Ag<sub>3</sub>In<sub>3</sub>Ni<sub>4</sub> [P2/m]
functional: MACE-MPA-0 (machine-learned potential)
Voigt–Reuss–Hill shear modulus: 28.15 GPa
E<sub>VRH</sub>: 76.08 GPa
Poisson's ratio ν<sub>H</sub> in the Hill approximation: 0.351
longitudinal wave velocity of the polycrystalline aggregate: 3.775 km s⁻¹
v<sub>t</sub> (polycrystal): 1.806 km s⁻¹
Debye temperature Θ<sub>D</sub> from the average sound velocity: 233.5 K

C<sub>7</sub>H<sub>8</sub>S [P2<sub>1</sub>]
functional: SCC-DFTB+LJ (tight binding)
calculated direct gap E<sub>g</sub>,dir: 4.381 eV

CNNbW [P3m1], at 12 GPa
functional: LDA
N(E) within ~0.2 eV of E<sub>F</sub>: 0.447 states/eV per atom

GeIrMoRe [F-43m]
functional: LDA
elastic stiffness c44: 25.52 GPa
Poisson's ratio ν<sub>H</sub> in the Hill approximation: 0.480